crystal	space group	system	theory	remark	result
W2Se3S	-	freestanding sheet, under an in-plane biaxial strain of +1.2%	DFT (r2SCAN)	-	electron effective mass 0.31 m_e
Mg2TlAl	F-43m	-	DFT (r2SCAN)	doubtful	mean Fermi velocity 8.871 10⁵ m/s
MgSnN2	P3m1, No. 156	under biaxial strain of -3% in the (0001) plane	WC	-	energy relative to the unstrained cell 21.37 meV/atom; mean in-plane stress, positive in tension -8.334 GPa
PbZnTe2	R-3m, No. 166	keeping the PbCdTe2 lattice	DFT (LDA)	-	mean Fermi velocity 5.504 10⁵ m/s
CdHgW2O8	P2, No. 3	-	DFT-PBE	-	hole mass (harmonic mean over directions) 1.113 m_e
O1-NiO2	-	-	PBE+D3(BJ)	-	energy relative to the I4/m structure -46.10 meV/atom
perovskite BaSnO3	-	+2.4% biaxial (110) strain at constant perpendicular cell length	DFT-PBE	-	mean distance to the nearest neighbour 2.285 Å; shortest distance from Sn to its first shell of neighbours 2.112 Å; longest distance from Sn to its first shell of neighbours 2.137 Å
LuScTa2O8	C2, No. 5	-	MACE-MPA-0 (machine-learned potential)	-	lowest optical phonon at the zone centre (negative if imaginary) 101.2 cm⁻¹
TaNbO5	Pm, No. 6	-	hybrid DFT (HSE06)	-	calculated band gap 3.0 eV
H2ZnSO5	P-1, No. 2	under biaxial strain of -3.6% in the (100) plane	mBJ	doubtful: the differences between the cells may be largely numerical noise or rounding	hole mass (harmonic mean over directions) 2.381 m_e
Ga4PAsSb2	Ama2, No. 40	-	DFT-PBE	doubtful: it includes the strain energy of another functional's geometry	formation energy -0.2 eV/atom
SbTaS4	P3m1	-	DFT (LDA)	-	density of states within about 0.2 eV of the Fermi level 0.547 states/eV per atom
NbW3SSe7	P3m1	+2% uniaxial strain along [1-100], other dimensions held	PBE+D3(BJ)	-	density of states within about 0.4 eV of the Fermi level 0.213 states/eV per atom; energy relative to the unstrained cell 4.289 meV/atom; uniaxial stress, positive in tension 3.568 GPa
TaO2F	P4/mmm, No. 123	uniaxial strain ε = -3.6% along [001]	DFT-PBE	-	energy relative to the unstrained cell 24.14 meV/atom; uniaxial stress, positive in tension -14.29 GPa
rock-salt NaF	Fm-3m, No. 225	-	revPBE	-	electron effective mass 0.58 m_e
CsPd2F5	Imma	+0.75% biaxial strain in the (001) plane	PET-MAD-S 1.6 (machine-learned potential)	-	energy relative to the unstrained cell 0.401 meV/atom; mean in-plane stress, positive in tension 0.496 GPa